- carbon diselenide (CSe₂) [#60]: r2SCAN+D3(BJ) volume 29.6 Å³ per atom
- ordered Cd₀.₂Zn₀.₈Se₀.₃S₀.₁Te₀.₆ [#6]: SCAN0 calculated band gap 1.80 eV
- Ta₄N₅ [#87], (100) plane strained biaxially by -3%: PET-OMAD-S (machine-learned potential) energy relative to the unstrained cell 45.12 meV/atom, mean in-plane stress, positive in tension -23.04 GPa
- RhV₃Ti₂ [#166]: SevenNet-0 (machine-learned potential) elastic constant C44 29.08 GPa, Poisson's ratio (Hill average) 0.405, longitudinal speed of sound in a polycrystal 5.600 km/s, transverse speed of sound in a polycrystal 2.234 km/s, elastic Debye temperature 305.0 K
- PtCaP₆ [#12], lattice parameters set to SrPtP₆ values: PET-OMat-S (machine-learned potential) bulk modulus 36 GPa
- MnCdO₃ [#140]: optPBE-vdW (remark: not the ground state) net moment 0.60 μB per atom
- Zr₂Sn₃SSe₉ [#156], uniaxially strained by +1.5% along [112̄0]: HSE06+D3 calculated smallest direct gap 1.619 eV, energy relative to the unstrained cell 1.813 meV/atom, uniaxial stress, positive in tension 1.498 GPa
- CoRu2Sb [Fm-3m], +1% biaxial strain in the (111) plane: optB88-vdW+SOC density of states within about 0.2 eV of the Fermi level 1.061 states/eV per atom, largest spin moment on one atom 1.637 μB, largest orbital moment on one atom, in size 0.135 μB
- CrVO4-type aluminum phosphate: HSE06+BSE binding energy of the lowest direct exciton 0.802 eV, energy of the lowest bright exciton 6.619 eV, refractive index at 589 nm with excitons 1.695 [experiment: AlPO4 (berlinite, hexagonal, P3121): refractive index 1.529 (at 589 nm)]
- Au₃PSe₄ [#31]: r2SCAN+rVV10 (remark: doubtful: it includes the strain energy of another functional's geometry) energy of formation 0.05 eV per atom
- barium thioaluminate (BaAl₂S₄) [#97]: HSE12s calculated band gap 4.91 eV [experiment: BaAl2S4 (cubic, Pa-3): band gap 4.1 eV]
- Ni₂PtCo₅ [#139]: DFT (PBEsol) density 11.37 g/cm³, mean distance to the nearest neighbour 2.469 Å, lattice constant a 3.534 Å, lattice constant c 14.20 Å, mean distance from the Co site to its 12 nearest neighbours 2.509 Å
- rubidium tetrafluoroaurate (RbAuF₄) [#123], lattice parameters set to CsAuF₄ values: HSE03 density of states within about 0.2 eV of the Fermi level 0.103 states/eV per atom
- Pt2NiAg3 [C2/m], on the lattice of Pt2NiCu3: DFT (r2SCAN) bulk modulus 418 GPa
- CrTeBr [#160]: DFT-LDA largest spin moment on one atom 3.330 μB
- C₅₄H₅₈Ge₂ [#2]: PET-OMAD-S+D3(BJ) (machine-learned potential) volume 8.9 Å³ per atom